First-principles data

BaRhCoAs$_{2}$ (space group I-4m2, no. 119) was studied in HSE06, where its atomic volume equals 20.0 Å³ per atom.
Ni$_{2}$CuAl (space group Fmmm, no. 69) was studied in r²SCAN-L, where its density of states within about 0.4 eV of the Fermi energy equals 0.405 states/eV per atom.
Within r²SCAN+rVV10, Zn$_{3}$Al$_{2}$O$_{6}$ (space group R3m, no. 160) is found to have a ΔH$_{f}$ of -2.36 eV/atom.
Within LC-ωPBE, Li$_{3}$LaSb$_{2}$ (space group P-3m1, no. 164) is found to have a lowest optical phonon frequency at Γ (imaginary shown as negative) of 93.12 cm⁻¹.
Within HSE06, cubic boron monophosphide (+4.5% shear strain between [110] and [001]) is found to have an average nearest-neighbor distance ⟨d$_{NN}$⟩ of 1.932 Å, a minimum distance from B to its nearest neighbors of 1.932 Å and a longest B bond length in the first coordination shell of 1.987 Å.
Within r²SCAN, MgCdGe$_{2}$As$_{4}$ (space group I-4, no. 82) (at 2 GPa) (remark: without LO-TO splitting) is found to have a highest phonon wavenumber at q = 0 (without LO–TO splitting) of 309 cm⁻¹.
Within GW (G0W0@HSE06), ZrSnO4 (space group I41md) is found to have a calculated band gap E$_{g}$ of 4.64 eV.
CsGaH4 (space group F-43m) was studied in SCAN0, where its atomic volume equals 20.0 Å³ per atom.